Simulation summary

| Formula | Space group | System | Theory | Remark | Result |
|---|---|---|---|---|---|
| CaSnF6 | R-3 | holes | HSE06 + SOC | The holes are so heavy that they may hop rather than move in bands, which the calculation assumes | thermopower at 300 K for a doping level of 1e+18 cm⁻³ 873 μV K⁻¹; thermopower at 300 K for a doping level of 1e+19 cm⁻³ 675 μV K⁻¹; thermopower at 300 K for a doping level of 1e+20 cm⁻³ 477 μV K⁻¹; thermopower at 300 K for a doping level of 1e+21 cm⁻³ 280 μV K⁻¹ |
| silver hexafluorophosphate (AgPF6) | Fm-3m | electron carriers | HSE06 + SOC | - | thermopower at 300 K for a doping level of 1e+18 cm⁻³ -435 μV K⁻¹; thermopower at 300 K for a doping level of 1e+19 cm⁻³ -242 μV K⁻¹; thermopower at 300 K for a doping level of 1e+20 cm⁻³ -85 μV K⁻¹ |
| Sr2BiGaO6 | I4/m | electron carriers | r2SCAN + SOC | The undoped crystal's own electrons and holes change the coefficient by 10 μV/K or more up to 10¹⁸ per cm³ at 900 K, and the second set's often at heavier doping and lower temperature too. Those values hang on the gap, and on giving electrons and holes the same relaxation time. r2SCAN usually makes a gap too narrow. HSE06 gives these bands a gap of 1.80 eV | thermopower at 300 K for a doping level of 1e+18 cm⁻³ -355 μV K⁻¹; thermopower at 300 K for a doping level of 1e+19 cm⁻³ -170 μV K⁻¹; thermopower at 300 K for a doping level of 1e+20 cm⁻³ -50 μV K⁻¹ |
| CaPd3Ti4O12 | Im-3 | electron carriers | r2SCAN + SOC | The undoped crystal's own electrons and holes change the coefficient by 10 μV/K or more up to 10¹⁸ per cm³ at 600 K and up to 10¹⁹ at 900 K, and the second set's often at heavier doping and lower temperature too. Those values hang on the gap, and on giving electrons and holes the same relaxation time. r2SCAN usually makes a gap too narrow. HSE06 gives these bands a gap of 2.12 eV | thermopower at 300 K for a doping level of 1e+18 cm⁻³ -664 μV K⁻¹; thermopower at 300 K for a doping level of 1e+19 cm⁻³ -467 μV K⁻¹; thermopower at 300 K for a doping level of 1e+20 cm⁻³ -277 μV K⁻¹; thermopower at 300 K for a doping level of 1e+21 cm⁻³ -122 μV K⁻¹ |
| Li2SiO3 | Cmc21 | electrons | r2SCAN + SOC | - | thermopower at 300 K for a doping level of 1e+18 cm⁻³ -419 μV K⁻¹; thermopower at 300 K for a doping level of 1e+19 cm⁻³ -227 μV K⁻¹; thermopower at 300 K for a doping level of 1e+20 cm⁻³ -76 μV K⁻¹ |
| CsCl-type ruthenium monosilicide | - | electron carriers | HSE06 + SOC | - | thermopower at 300 K for a doping level of 1e+18 cm⁻³ -9 μV K⁻¹; thermopower at 300 K for a doping level of 1e+19 cm⁻³ -9 μV K⁻¹; thermopower at 300 K for a doping level of 1e+20 cm⁻³ -9 μV K⁻¹; thermopower at 300 K for a doping level of 1e+21 cm⁻³ -3 μV K⁻¹ |
| Ti4SnO10 | P-1 | electron carriers | r2SCAN + SOC | - | thermopower at 300 K for a doping level of 1e+18 cm⁻³ -596 μV K⁻¹; thermopower at 300 K for a doping level of 1e+19 cm⁻³ -400 μV K⁻¹; thermopower at 300 K for a doping level of 1e+20 cm⁻³ -217 μV K⁻¹; thermopower at 300 K for a doping level of 1e+21 cm⁻³ -82 μV K⁻¹ |
| Ag2BiScSe4 | P2/m | holes | HSE06 + SOC | - | thermopower at 300 K for a doping level of 1e+18 cm⁻³ 337 μV K⁻¹; thermopower at 300 K for a doping level of 1e+19 cm⁻³ 162 μV K⁻¹; thermopower at 300 K for a doping level of 1e+20 cm⁻³ 64 μV K⁻¹; thermopower at 300 K for a doping level of 1e+21 cm⁻³ 41 μV K⁻¹ |
| Na2PtO2 | Immm | holes | r2SCAN + SOC | - | thermopower at 300 K for a doping level of 1e+18 cm⁻³ 778 μV K⁻¹; thermopower at 300 K for a doping level of 1e+19 cm⁻³ 580 μV K⁻¹; thermopower at 300 K for a doping level of 1e+20 cm⁻³ 383 μV K⁻¹; thermopower at 300 K for a doping level of 1e+21 cm⁻³ 194 μV K⁻¹ |
| Al4TiO8 | C2/m | holes | HSE06 + SOC | The holes are so heavy that they may hop rather than move in bands, which the calculation assumes | thermopower at 300 K for a doping level of 1e+18 cm⁻³ 737 μV K⁻¹; thermopower at 300 K for a doping level of 1e+19 cm⁻³ 539 μV K⁻¹; thermopower at 300 K for a doping level of 1e+20 cm⁻³ 342 μV K⁻¹; thermopower at 300 K for a doping level of 1e+21 cm⁻³ 152 μV K⁻¹ |
| SrHfTeO6 | P-31c | electron carriers | r2SCAN + SOC | - | thermopower at 300 K for a doping level of 1e+18 cm⁻³ -454 μV K⁻¹; thermopower at 300 K for a doping level of 1e+19 cm⁻³ -261 μV K⁻¹; thermopower at 300 K for a doping level of 1e+20 cm⁻³ -103 μV K⁻¹; thermopower at 300 K for a doping level of 1e+21 cm⁻³ -33 μV K⁻¹ |
| CsCdAuS2 | Cmme | holes | HSE06 + SOC | - | thermopower at 300 K for a doping level of 1e+18 cm⁻³ 494 μV K⁻¹; thermopower at 300 K for a doping level of 1e+19 cm⁻³ 301 μV K⁻¹; thermopower at 300 K for a doping level of 1e+20 cm⁻³ 149 μV K⁻¹; thermopower at 300 K for a doping level of 1e+21 cm⁻³ 66 μV K⁻¹ |
| B4 magnesium selenide | - | holes | r2SCAN + SOC | - | thermopower at 300 K for a doping level of 1e+18 cm⁻³ 562 μV K⁻¹; thermopower at 300 K for a doping level of 1e+19 cm⁻³ 367 μV K⁻¹; thermopower at 300 K for a doping level of 1e+20 cm⁻³ 192 μV K⁻¹; thermopower at 300 K for a doping level of 1e+21 cm⁻³ 67 μV K⁻¹ |
| In2Te2S | C2/m | electron carriers | HSE06 + SOC | - | thermopower at 300 K for a doping level of 1e+18 cm⁻³ -442 μV K⁻¹; thermopower at 300 K for a doping level of 1e+19 cm⁻³ -251 μV K⁻¹; thermopower at 300 K for a doping level of 1e+20 cm⁻³ -107 μV K⁻¹; thermopower at 300 K for a doping level of 1e+21 cm⁻³ -41 μV K⁻¹ |
| CaAs2O6 | P-31m | electrons | HSE06 + SOC | - | thermopower at 300 K for a doping level of 1e+18 cm⁻³ -396 μV K⁻¹; thermopower at 300 K for a doping level of 1e+19 cm⁻³ -206 μV K⁻¹; thermopower at 300 K for a doping level of 1e+20 cm⁻³ -66 μV K⁻¹ |
| BaAu2 | P6/mmm | holes | r2SCAN + SOC | The undoped crystal's own electrons and holes change the coefficient by 10 μV/K or more up to 10²¹ per cm³ at 300 K, up to 10²¹ at 600 K and up to 10²¹ at 900 K, and the second set's often at heavier doping and lower temperature too. Those values, of which some even have their sign reversed, hang on the overlap, and on giving electrons and holes the same relaxation time. r2SCAN can close a real gap. HSE06 gives these bands no gap | thermopower at 300 K for a doping level of 1e+18 cm⁻³ -7 μV K⁻¹; thermopower at 300 K for a doping level of 1e+19 cm⁻³ -7 μV K⁻¹; thermopower at 300 K for a doping level of 1e+20 cm⁻³ -7 μV K⁻¹; thermopower at 300 K for a doping level of 1e+21 cm⁻³ -6 μV K⁻¹ |
| iodyl fluoride (IO2F) | P212121 | holes | r2SCAN + SOC | - | thermopower at 300 K for a doping level of 1e+18 cm⁻³ 644 μV K⁻¹; thermopower at 300 K for a doping level of 1e+19 cm⁻³ 447 μV K⁻¹; thermopower at 300 K for a doping level of 1e+20 cm⁻³ 257 μV K⁻¹; thermopower at 300 K for a doping level of 1e+21 cm⁻³ 99 μV K⁻¹ |
| BaGe7P12 | R-3 | holes | HSE06 + SOC | - | thermopower at 300 K for a doping level of 1e+18 cm⁻³ 510 μV K⁻¹; thermopower at 300 K for a doping level of 1e+19 cm⁻³ 315 μV K⁻¹; thermopower at 300 K for a doping level of 1e+20 cm⁻³ 146 μV K⁻¹; thermopower at 300 K for a doping level of 1e+21 cm⁻³ 64 μV K⁻¹ |
| elpasolite-type Rb2NaAlF6 | - | holes | HSE06 + SOC | The holes are so heavy that they may hop rather than move in bands, which the calculation assumes | thermopower at 300 K for a doping level of 1e+18 cm⁻³ 837 μV K⁻¹; thermopower at 300 K for a doping level of 1e+19 cm⁻³ 638 μV K⁻¹; thermopower at 300 K for a doping level of 1e+20 cm⁻³ 440 μV K⁻¹; thermopower at 300 K for a doping level of 1e+21 cm⁻³ 243 μV K⁻¹ |
| CaTe3O8 | C2/c | electrons | HSE06 + SOC | - | thermopower at 300 K for a doping level of 1e+18 cm⁻³ -424 μV K⁻¹; thermopower at 300 K for a doping level of 1e+19 cm⁻³ -237 μV K⁻¹; thermopower at 300 K for a doping level of 1e+20 cm⁻³ -123 μV K⁻¹; thermopower at 300 K for a doping level of 1e+21 cm⁻³ -63 μV K⁻¹ |
| cadmium selenide (CdSe) | R3m | electron carriers | r2SCAN + SOC | - | thermopower at 300 K for a doping level of 1e+18 cm⁻³ -206 μV K⁻¹; thermopower at 300 K for a doping level of 1e+19 cm⁻³ -68 μV K⁻¹ |
| CuScHfSe4 | Imma | holes | HSE06 + SOC | - | thermopower at 300 K for a doping level of 1e+18 cm⁻³ 412 μV K⁻¹; thermopower at 300 K for a doping level of 1e+19 cm⁻³ 226 μV K⁻¹; thermopower at 300 K for a doping level of 1e+20 cm⁻³ 94 μV K⁻¹; thermopower at 300 K for a doping level of 1e+21 cm⁻³ 30 μV K⁻¹ |
| Ca3MoO6 | C2/m | holes | r2SCAN + SOC | The holes are so heavy that they may hop rather than move in bands, which the calculation assumes | thermopower at 300 K for a doping level of 1e+18 cm⁻³ 815 μV K⁻¹; thermopower at 300 K for a doping level of 1e+19 cm⁻³ 617 μV K⁻¹; thermopower at 300 K for a doping level of 1e+20 cm⁻³ 418 μV K⁻¹; thermopower at 300 K for a doping level of 1e+21 cm⁻³ 221 μV K⁻¹ |
| Ba3InRhO6 | R-3c | holes | r2SCAN + SOC | - | thermopower at 300 K for a doping level of 1e+18 cm⁻³ 744 μV K⁻¹; thermopower at 300 K for a doping level of 1e+19 cm⁻³ 545 μV K⁻¹; thermopower at 300 K for a doping level of 1e+20 cm⁻³ 346 μV K⁻¹; thermopower at 300 K for a doping level of 1e+21 cm⁻³ 147 μV K⁻¹ |